monoclinic HfO2 (space group P2_1/c), W–O defect pair (W_{Hf}–O_{i}), in its lowest form at each charge by HSE06 (remark: not checked against measurements) => algebraically smallest eigenvalue of P_ij, the elastic dipole tensor, in the 0 charge state (positive if the crystal expands) -12.4 eV, middle principal value of the elastic dipole tensor P_ij at q = 0 (positive = expands the crystal) -5.7 eV, largest eigenvalue of the defect force-dipole tensor at charge 0 (positive when the defect expands the lattice) 2.7 eV